Simulation summary

According to hybrid DFT (HSE06), Pd-site Au (12-fold site) in tetragonal Pd₅AgSi (P4/mmm) (1/20 substitution) has a density of electronic states g(E) within roughly 0.4 eV on either side of the Fermi level of 0.267 states/eV per atom.
At the optB88-vdW level, Hf-site Zr (9-fold site) in orthorhombic Hf₂MoPtSi₂ (Pmn2₁) (1/8 substitution) shows a density of electronic states g(E) within roughly 0.4 eV on either side of the Fermi level of 0.554 states/eV per atom.
According to r²SCAN+rVV10, tetragonal La₂Ni₃IrGe₄ (P4mm) has a density of electronic states g(E) within roughly 0.4 eV on either side of the Fermi level of 0.632 states/eV per atom.
At the r²SCAN+SOC level, a neutral Zr vacancy (next to 8 Au and 4 Zr) in Zr3Au2In (P4/mmm) (24-atom cell) shows a density of electronic states g(E) within roughly 0.4 eV on either side of the Fermi level of 0.842 states/eV per atom.
At the rVV10 level, NbMoS2Se2 (Imm2) shows a density of electronic states g(E) within roughly 0.4 eV on either side of the Fermi level of 0.409 states/eV per atom.
According to hybrid DFT (HSE06), P-site S in hexagonal HfZrAsP (P6̄m2) (1/8 substitution) has a density of electronic states g(E) within roughly 0.4 eV on either side of the Fermi level of 0.234 states/eV per atom.
At the rMS-RPBEl level, Ge-site Be in tetragonal Hf₂Ge (I4/mcm) (Be doping level: 25%) shows a density of electronic states g(E) within roughly 0.4 eV on either side of the Fermi level of 0.746 states/eV per atom.
At the hybrid DFT (HSE06) level, cubic IrRh₇ (Fm3̄m) shows a density of electronic states g(E) within roughly 0.4 eV on either side of the Fermi level of 0.913 states/eV per atom.
According to hybrid DFT (HSE06), a neutral Pt interstitial in orthorhombic ScPtGe (Pnma) (24 atoms per supercell) has a density of electronic states g(E) within roughly 0.4 eV on either side of the Fermi level of 0.247 states/eV per atom.
According to MS-PBEl, Tl substituting for Al in Ag7Al (Fm-3m) (1 in 4) (remark: doubtful) has a density of electronic states g(E) within roughly 0.4 eV on either side of the Fermi level of 0.249 states/eV per atom.
According to DFT (r2SCAN), PtNi2Al3 (P-3m1) has a density of electronic states g(E) within roughly 0.4 eV on either side of the Fermi level of 0.409 states/eV per atom.
According to optB86b-vdW, rock-salt indium phosphide (Fm3̄m) has a density of electronic states g(E) within roughly 0.4 eV on either side of the Fermi level of 0.523 states/eV per atom.
According to DFT-PBEsol, YPt2Pd3 (R-3m) has a density of electronic states g(E) within roughly 0.4 eV on either side of the Fermi level of 0.805 states/eV per atom, a VRH shear modulus G of 62.95 GPa, an E_VRH of 169.7 GPa, a C11 of 293.0 GPa, a C12 of 144.9 GPa and a C13 of 127.0 GPa.
According to DFT (r2SCAN), Ga-site Hg in niobium gallium carbide MAX phase (1/8 substitution) has a density of electronic states g(E) within roughly 0.4 eV on either side of the Fermi level of 0.394 states/eV per atom.
According to SG4, a neutral Mo-on-Nb antisite defect in cubic TiNbMo₂ (Fm3̄m) (32 atoms per supercell) has a density of electronic states g(E) within roughly 0.4 eV on either side of the Fermi level of 1.146 states/eV per atom.
At the r²SCAN+SOC level, orthorhombic La₂RhPtZn₄ (Amm2) shows a density of electronic states g(E) within roughly 0.4 eV on either side of the Fermi level of 0.447 states/eV per atom.